First-principles data

According to PBEsol, a neutral Ge-on-Sn antisite in SnGeO2 (space group P4/nmm) (32-atom cell, from the pure elements) (remark: doubtful: it includes the strain energy of another functional's geometry) has an E_form of 0.47 eV.

At the LDA level, a neutral vacant Li site in Li2HgI4 (space group P-42m, tetragonal) (28-atom cell, from the pure elements) (remark: doubtful: it includes the strain energy of another functional's geometry) shows an E_form of 3.44 eV.

At the r2SCAN level, a neutral N self-interstitial in Sc3AlIn2N6 (space group P31m, trigonal) (36-atom cell, from the pure elements) shows an E_form of 3.36 eV.

At the LDA level, a neutral vacant Mo site (next to 4 S and 2 Se) in a sheet of WMo2S2Se4 (27-atom cell, from the pure elements) (remark: doubtful: it includes the strain energy of another functional's geometry) shows an E_form of 6.62 eV.

At the PBE level, a neutral vacant Nb site in Ta2NbN3 (space group P-6, hexagonal) (36-atom cell, from the pure elements) shows an E_form of 3.75 eV.

At the PW91 level, a neutral vacant S site (next to 1 Cd and 3 Mg) in MgCdS2 (space group P3m1, trigonal) (36-atom cell, from the pure elements) (remark: doubtful: it includes the strain energy of another functional's geometry) shows an E_form of 3.06 eV.

At the LDA level, a neutral vacant Si site in A15 Cr3Si (32-atom cell, Si-rich) (remark: doubtful: it includes the strain energy of another functional's geometry) shows an E_form of 4.37 eV.

According to PBEsol, a neutral Mo antisite on the Se site (site 4 of 4) in WMo3Se8 (space group Pmm2, orthorhombic) (24-atom cell, from the pure elements) (remark: doubtful: it includes the strain energy of another functional's geometry) has an E_form of 5.11 eV.

According to r2SCAN, a neutral vacant N site (next to 1 Mo and 3 W) in WMoN2 (space group P3m1, trigonal) (36-atom cell, from the pure elements) has an E_form of 1.35 eV.

At the RPBE level, a neutral I self-interstitial in BaSrPI (space group R3m, rhombohedral) (28-atom cell, from the pure elements) (remark: doubtful: it includes the strain energy of another functional's geometry) shows an E_form of 1.40 eV.

At the revTPSS level, a neutral vacant Se site (next to 3 Bi and 3 Sb) in a sheet of BiSbSe3 (35-atom cell, from the pure elements) (remark: doubtful: it includes the strain energy of another functional's geometry) shows an E_form of 1.77 eV.

At the PBE level, a neutral Si vacancy (site 1 of 2) in VSiC2 (space group P3m1) (32-atom cell, from the pure elements) shows an E_form of 5.82 eV.